Computed values

[r²SCAN molecular dynamics] bare alpha-quartz SiO2(0001) capped by Si–O–Si bridges, one impact of a neutral 25 eV Ar atom, incident along the normal, aimed at a point 0.1 Å from the highest Si atom, on a line that passes 1.57 Å from O at the top and 1.51 Å from O 0.1 Å below the top, slab at 0 K, depths below the host's highest atom, negative above it (remark: one trajectory, not a mean): projectile kinetic energy Ek at time 1.2 fs = 25.03 eV, projectile kinetic energy Ek at time 7.1 fs = 24.85 eV, projectile kinetic energy Ek at time 13.1 fs = 23.39 eV, projectile kinetic energy Ek at time 19.5 fs = 16.23 eV, projectile kinetic energy Ek at time 24.4 fs = 5.15 eV, projectile kinetic energy Ek at time 38.5 fs = 1.69 eV
[GGA-PBEsol] hydroxylated (-111) surface of monoclinic HfO2 with 2.3 terminal OH/nm² and 2.3 bridging OH/nm², band of the antisymmetric Ru-C stretch of CH bonded to two C and Ru (one mode per cell) at the reacting site after the step O-H* + RuCp2 → O-Ru(C5H5)* + CpH, 1.3 nm² surface cell (remark: such values missed their lab check in r2SCAN+rVV10; the product may have lower forms; less sure, as it couples to atoms that were held): vibrational frequency in the harmonic approximation = 411 cm⁻¹
[rev-vdW-DF2] the reaction CH4* → CH3* + H* on Si-terminated NbSi2(10-12) precovered with 7.8 CH3 per nm², 1.53 nm² cell (remark: the surface itself rearranges; may include a further rebuilding of the surface): stretched C-H bond length in the TS geometry (bond breaking) = 1.70 Å, imaginary frequency of the transition state (magnitude, rigid slab) = 338 cm⁻¹, net Bader charge of the adsorbate at the transition state = -0.72 e, zero-point vibrational energy correction to the forward reaction barrier = -0.10 eV
[r²SCAN+rVV10] Si(100)-(2×1) with 0.5 ML NH2 and 0.5 ML H (one of each on every dimer, NH2 all on one side of the row), band of the bend of SiH bonded to three Si (2 modes per cell) at the reacting site before the step N-H* + Hf(NEtMe)4 → N-Hf(NEtMe)3* + HNEtMe, 1.2 nm² surface cell (remark: not checked against measurements): IR intensity per cell with the field normal to the surface = 0.1 km/mol
[r²SCAN-D4/SMD//B3LYP-D4] the aqueous cleavage of the Si-N bond of Si(OH)3-NHSiH3 (a cluster model of silicon nitride) by F⁻, 6 further explicit waters, etchant at 1 mol/L, associative path (remark: this method missed its lab check; the change with temperature is unreliable; ωB97M-V's Si-N barriers are far below those from measured etch rates): per-bond log10 TST rate (rate in s⁻¹) for 1 M etchant at T = 80 °C = 6.0
[r²SCAN+rVV10] bare Ru(0001), band of the symmetric Ru-C stretch of CH bonded to two C and Ru (mixed with the skeletal bend at CH bonded to two C and Ru; one mode per cell) at the reacting site before the step C5H5* → C5H4* + H* (earlier: Cp is adsorbed alone), 1.0 nm² cell: mean internuclear distance r of the bonds taking part in the stretch = 2.282 Å, interatomic force constant along the bond axis, from the Cartesian Hessian = 2.1 eV/Å², proportion of the band due to the named motion = 42 %
[r²SCAN] HfZrO4 (space group Pc), N on O's site next to Sc on Hf's site, polar orthorhombic phase, Hf and Zr in alternate (001) planes, charge +2, on the O site with 2 Hf at 2.04 to 2.13 Å and 1 Zr at 2.17 Å: Bader effective charge of an individual O atom at a distance of 1.6 Å from the defect center = -0.91 e, Bader effective charge of an individual O atom at a distance of 1.8 Å from the defect center = -0.92 e, Bader effective charge of an individual O atom at a distance of 2.3 Å from the defect center = -1.36 e, Bader effective charge of an individual O atom at a distance of 2.6 Å from the defect center = -1.34 e, Bader effective charge of an individual Hf atom at a distance of 2.9 Å from the defect center = 2.62 e, Bader effective charge of an individual Zr atom at a distance of 3.0 Å from the defect center = 2.64 e
[LAK on r²SCAN geometries] amorphous In-Ga-Zn oxide (In:Ga:Zn = 4:2:3), O atom (bonded to 2 In, 1 Ga and 1 Zn; 3.08 Å from the defect) at an O vacancy (charge 0; the missing O was bonded to 1 In, 1 Ga and 2 Zn; nearest metals Ga at 1.5 Å, Zn at 1.7 Å, Zn at 2.1 Å, In at 2.4 Å and Zn at 3.4 Å) (remark: such values missed their lab check; a learned potential made the glass; the sign means little, as η is near 1): C_Q (e²qQ/h) of ¹⁷O = 2.16 MHz
[RPBE//rev-vdW-DF2] SiH2Cl2 adsorbed on Si-terminated CoSi2(111) precovered with 3.4 acac per nm², 1.49 nm² cell, acac: acetylacetonate (remark: the same calculation in rev-vdW-DF2 missed its lab check on clean surfaces; the surface itself rearranges; the layer rearranges into a lower form than its reference; an adsorbed state may be short-lived; the layer has a lower arrangement that the search missed): surface binding energy of the adsorbate, Eb (negative if bound) = 0.12 eV
[ωB97M-V//r²SCAN+rVV10] β-ZrF4(100), reaction Zr* + 4 F* + NMe3(g) → Zr vacancy + ZrF4(NMe3)(g) at a top Zr atom (originally bonded to 6 F), 1.54 nm² cell (remark: not checked against measurements): overall reaction energy, normalized per atom removed = 2.27 eV
[r²SCAN + one-dimensional multiphonon theory with HSE06 coupling] wurtzite AlN (space group #186), Ge-vacancy pair (Ge_Al–Va_N), M_tot = 0 μ_B at q = +2, M_tot = 1 μ_B at q = +1 (remark: other routes probably dominate; such values missed their lab check badly, and real capture can be far faster): σp (direct multiphonon, 300 K, q = +1) = 2.7e-23 cm²
[HSE06 on r²SCAN geometries] single interstitial Ga atom in a-ZrO2, q = +3 e, averaged over the simulation cells (remark: not checked against measurements; a learned potential made the glass): Em (10 Å, from lowest-energy site) = 3.58 eV
[HSE] hexagonal La2O3, F-Sr pair (F_O–Sr_La), charge +1, spin 1/2, on the O site with 6 La at a mean 2.73 Å, about C1 symmetry, nucleus: F with 5 La at 2.79 to 2.83 Å, 1 Sr at 2.82 Å and 6 O at 3.05 to 3.18 Å, part of the defect, 3.98 Å from the atom with the most spin (remark: a lower, rearranged state exists; in a test radical the isotropic part was over 25% off the all-electron value): a_iso(¹⁹F) = -0.57 MHz, anisotropic hf coupling A_aniso of ¹⁹F (A∥ = A_iso + 2A_aniso) = 0.85 MHz
[RPBE] grain boundary diffusion of Sn along the Σ5 (210)[001] symmetric tilt grain boundary in fcc Ir (remark: the same calculation in r2SCAN missed its lab check): segregation energy from the energetically most favorable site in bulk iridium (negative if exothermic) = -1.03 eV
[r²SCAN] Nb segregated to the coincidence interface between Ru(0001) and Si-terminated 3C-SiC(111), substituting on the most open Ru site, one solute atom per 0.76 nm², matched at 4:3 surface cells, rotated by 30°, SiC strained by 1.4% and 1.4% (remark: not checked against measurements; an idealized interface, with no sites tried inside the SiC): segregation energy ΔE_seg from a bulk Ru substitutional site (negative if bound) = -1.00 eV
[harmonic transition-state theory on RPBE//rev-vdW-DF2] the reaction CHCOH* → CHCO* + H* on Rh(100): log10 of the forward rate coefficient in s⁻¹ at 200 °C = 3.3, log10 of the forward rate coefficient in s⁻¹ at 300 °C = 5.1, log10 of the forward rate coefficient in s⁻¹ at 400 °C = 6.4, log₁₀(k_−1/s⁻¹), reverse step, per site with θ = 1 for each reacting adsorbate, T = 300 °C = 4.0, reactive sticking coefficient at 300 °C (log10) = 0.0
[ωB97M-V//ωB97X-D3(BJ)] gaseous Sn(Me-amd)2, name: bis(N,N'-dimethylacetamidinato)tin: N 2p contribution to the orbital from which the electron is removed in vertical ionisation = 86 %, H 1s contribution to the orbital from which the electron is removed in vertical ionisation = 10 %, root-mean-square (RMS) radius of the orbital from which the electron is removed in vertical ionization = 1.9 Å
[RPBE] Fe (space group #229), pure shear stress on the (123) plane in the [-1-11] direction (remark: functionals differ widely for this metal): true shear stress at a shear strain of 17.5% = 5.32 GPa, true shear stress at a shear strain of 21% = 5.16 GPa
[r²SCAN+rVV10] monoclinic Hf0.5Zr0.5O2, space group P21/c, with Ca on 3.12% and Ta on 6.25% of cation sites, relaxed lattice parameters and positions (zero stress), one Zr15Hf14Ta2CaO64 SQS, no configurational averaging (remark: not checked against measurements): shortest cell edge in the pseudocubic setting = 5.105 Å, length of the middle pseudocubic axis = 5.208 Å, longest pseudocubic lattice constant = 5.270 Å
[r²SCAN+rVV10] glassy Si2N2O, reaction Si-O + H2S → Si-SH + H-O of one molecule with one Si-O bond, for one 1.63 Å Si–O bond selected for low transition-state energy, attacked Si coordinated by 3 O and 1 N, leaving O by 2 Si, Si–O–Si angle 122° (remark: a learned potential made the glass; the attacked bond doesn't fully break): calculated transition-state band gap at Γ = 4.18 eV, calculated cell bandgap at the Γ point after the reaction = 4.09 eV
[transition-state theory with Eckart tunneling on PW6B95-D3(BJ)//ωB97X-D3(BJ)] the gas-phase protolysis Ta(CH3)2Cl3 + HCl → Ta(CH3)Cl4 + CH4 (remark: the same calculation in ωB97M-V missed its lab check on rates): base-10 logarithm of the limiting high-pressure rate constant k∞ in cm³ molecule⁻¹ s⁻¹ at 100 °C = -18.1, base-10 logarithm of the limiting high-pressure rate constant k∞ in cm³ molecule⁻¹ s⁻¹ at 200 °C = -17.1, base-10 logarithm of the limiting high-pressure rate constant k∞ in cm³ molecule⁻¹ s⁻¹ at 300 °C = -16.4, base-10 logarithm of the limiting high-pressure rate constant k∞ in cm³ molecule⁻¹ s⁻¹ at 400 °C = -15.9
[HISS] InGaZnO4 (space group #10), O-O pair (O_i–O_i), cation-ordered structure, total magnetic moment 1 μB for q = +1 and 0 μB for q = 0 (remark: one charge is never the lowest (negative U); the pair isn't bound at some charges; one vibration describes it poorly; the carrier changes its orbital on the way; such barriers missed their lab check, and real ones can be far lower): classical electron capture barrier at charge +1 from the configuration coordinate diagram = 0.34 eV, Marcus-theory energy barrier to electron capture, initial charge +1 = 0.20 eV, Marcus activation energy for hole capture by the defect in charge state 0 = 0.05 eV
[RPBE on r²SCAN geometries] Al (space group #225), W diffusion by exchange with a vacancy, substitutional on the Al site, paired with V_Al (remark: the same calculation in r2SCAN missed its lab check on differences between solutes): activation energy of diffusion with equilibrium vacancies = 2.90 eV, extrinsic diffusion activation energy (fixed vacancy concentration) = 2.35 eV
[HSE] interstitial H in amorphous In-Sn-Zn oxide (In:Sn:Zn = 1:1:1), 150-atom sample no. 6, Fermi level at the conduction band minimum, against ½H2 (remark: a learned potential made the glass; not checked against measurements): formation energy of the most favorable site in the +1 charge state = -1.43 eV, E_form at the most stable site (q = -1, hydride only for q = -1) = 1.32 eV, E_form at the most stable site (OH beside 2 trapped e⁻, q = -1) = 0.30 eV